DFT results

Formula, System, Method, Remark, Result
gaseous SbH2(iPr), name: dihydrido(isopropyl)antimony, ωB97M-V//ωB97X-D3(BJ), the ion is at best metastable, proportion of Sb 5p character in the extra electron's orbital in the optimised anion structure 48 %; proportion of H 1s character in the extra electron's orbital in the optimised anion structure 20 %; proportion of C 2p character in the extra electron's orbital in the optimised anion structure 16 %; proportion of C 2s character in the extra electron's orbital in the optimised anion structure 5 %; share of the attached electron's orbital in the relaxed anion not accounted for by the isolated atoms' occupied shells 8 %; excess-electron orbital RMS radius (optimised anion) 2.4 Å
gaseous SbO(OH), name: hydroxooxoantimony, ωB97M-V//ωB97X-D3(BJ), -, proportion of Sb 5p character in the extra electron's orbital in the optimised anion structure 70 %; proportion of O 2p character in the extra electron's orbital in the optimised anion structure 26 %; share of the attached electron's orbital in the relaxed anion not accounted for by the isolated atoms' occupied shells 5 %; excess-electron orbital RMS radius (optimised anion) 2.0 Å
gaseous SbMe2(NHMe), name: dimethyl(methylamido)antimony, ωB97M-V//ωB97X-D3(BJ), the ion is at best metastable, proportion of Sb 5p character in the extra electron's orbital in the optimised anion structure 60 %; proportion of N 2p character in the extra electron's orbital in the optimised anion structure 15 %; proportion of C 2p character in the extra electron's orbital in the optimised anion structure 8 %; proportion of H 1s character in the extra electron's orbital in the optimised anion structure 4 %; share of the attached electron's orbital in the relaxed anion not accounted for by the isolated atoms' occupied shells 6 %; excess-electron orbital RMS radius (optimised anion) 2.3 Å
gaseous Sb(OH)2, name: dihydroxoantimony, ωB97M-V//ωB97X-D3(BJ), -, proportion of Sb 5p character in the extra electron's orbital in the optimised anion structure 93 %; proportion of O 2p character in the extra electron's orbital in the optimised anion structure 4 %; excess-electron orbital RMS radius (optimised anion) 1.9 Å
gaseous SbCl2(OMe), name: dichloro(methoxo)antimony, ωB97M-V//ωB97X-D3(BJ), -, proportion of Sb 5p character in the extra electron's orbital in the optimised anion structure 77 %; proportion of Cl 3p character in the extra electron's orbital in the optimised anion structure 16 %; excess-electron orbital RMS radius (optimised anion) 1.9 Å